| Compound | Case | Theory | Remark | Out-of-plane electric field in the film (negative if it opposes the polarization) [MV/cm] |
|---|---|---|---|---|
| orthorhombic (Pca2_1) Hf0.5Zr0.5O2(001) ferroelectric capacitor with Mo(110) electrodes at zero bias | 8 cation planes thick, ordered alloy, bcc Mo strained to fit the film, abrupt single-domain model, polarization counted from cubic fluorite, with Zr in place of all the outermost cations at its top interface, polarized away from the top interface | PBEsol on r²SCAN+rVV10 geometries | not checked against measurements | -1.6 |
| MoSi2(110)/wz-ZnO(0001)/MoSi2(110) stack in short circuit | 8-cation-plane film, tetragonal MoSi2 coherently strained to the film, abrupt interfaces, single domain | RPBE on r²SCAN+rVV10 geometries | not checked against measurements; the electrode is strained by up to 5.6%; carriers spilled into the film in r2SCAN+rVV10, so barriers and fields reflect a pinned band edge, not the interface | 4.3 |
| a shorted capacitor of polar (Pca21) Hf0.5Zr0.5O2 (001) between Si-ended CoSi2(001) electrodes | 8 cation planes thick, ordered alloy, fluorite-type CoSi2 strained to fit the film, abrupt single-domain model, polarization counted from cubic fluorite, with 1 O added for each outermost cation at its top interface, polarized away from the top interface | RPBE on r²SCAN+rVV10 geometries | not checked against measurements; the electrode is strained by up to 5.1% | 0.4 |
| wurtzite AlN(0001) thin-film capacitor with its top and bottom Pt(111) electrodes shorted together | 8 cation planes thick, fcc Pt strained to fit the film, abrupt single-domain model, with 1/3 H added for each outermost cation at its top interface, polarized toward the top interface | PBEsol on r²SCAN+rVV10 geometries | not checked against measurements; an electrode reconstructed | -0.7 |